DFT results

Formula, Symmetry, Functional, Remark, Formation energy per atom [eV/atom]
cubic RhW₂, Fd3̄m, rev-vdW-DF2, -, 0.38
CuAt, F-43m, SOGGA, -, -0.03
NaSr2InBr6, R3, GAM, doubtful: it includes the strain energy of another functional's geometry, -1.70
tetragonal KNa₂O₄Sb, I4̄2m, DFT (PBEsol), -, -1.61
cubic Cu₄InSn, F4̄3m, SCAN, doubtful: it includes the strain energy of another functional's geometry, 0.03
orthorhombic AlBa₂O₅Tl, Imma, r2SCAN meta-GGA, -, -2.49
monoclinic Ni₁₀SbSn, C2/m, LAK, doubtful: it includes the strain energy of another functional's geometry, 0.09
orthorhombic AlAsCdO, Pca2₁, MACE-MPA-0+D3(BJ) (machine-learned potential), -, -0.97